Computed values

compound	symmetry	system	theory	remark	direct multiphonon hole capture cross-section at 300 K, charge state 0 [cm²]
InGaZnO4 (IGZO)	No. 10	complex formed by a nitrogen-on-oxygen substitution and hydrogen in an interstitial position, with an ordered cation distribution, O site with local environment 2 Ga + 2 Zn, mean neighbour distance 2.03 Å, net spin moment 1 μB when the charge is +1 and 0 μB when it is 0, in a metastable geometry when it is 0	r2SCAN + one-dimensional multiphonon theory with HSE06 coupling	one charge is never the lowest (negative U); the pair isn't bound at some charges; from an extrapolated curve; near or past the s-wave limit, so it only shows fast capture; depends on where the coupling is taken; such values missed their lab check badly, and real capture can be far faster	2.9e-14